Calculated properties

With AM05, we obtain for 2H-AlAgO2 (remark: doubtful: it includes the strain energy of another functional's geometry) a formation energy of -1.95 eV/atom.

Calculations on SnTi2 (space group I4/mmm) with RPA@PBEsol (remark: doubtful: it includes the strain energy of another functional's geometry) yield a formation energy of -0.39 eV/atom.

Calculations on Ti2LaBaO5 (space group P4/mmm) with DFT (PBEsol) yield a formation energy of -3.10 eV/atom.

With PET-MAD-S 1.6 (machine-learned potential), we obtain for Ba2LaAu (space group P4/mmm) a formation energy of -0.30 eV/atom.

Calculations on Al3Ga2P3Sb2 (space group Imm2) with DFT (LDA) (remark: doubtful: it includes the strain energy of another functional's geometry) yield a formation energy of -0.30 eV/atom.

With DFT (LDA), we obtain for YLa2Cl3 (space group C2/m) (remark: doubtful: it includes the strain energy of another functional's geometry) a formation energy of -1.60 eV/atom.

With r2SCAN+SOC, we obtain for W2N (space group Pnnm) a formation energy of -0.04 eV/atom. As measured, W2N (face centred cubic, Fm-3m) has a formation enthalpy of -71 kJ/mol.

With hybrid DFT (HSE06), we obtain for TiNbCN (space group P21/m) a formation energy of -1.20 eV/atom.

With DFT (PBEsol), we obtain for PbZrTeSe6 (space group Cm) a formation energy of -0.45 eV/atom.

Calculations on TaNb5Si2 (space group P-4m2) with hybrid DFT (HSE06) yield a formation energy of -0.44 eV/atom.

Calculations on In5N2PSb2 (space group Cm) with DFT (r2SCAN) yield a formation energy of 0.02 eV/atom.

Calculations on BiSbOS2 (space group P4/nmm) with rVV10 yield a formation energy of -0.79 eV/atom.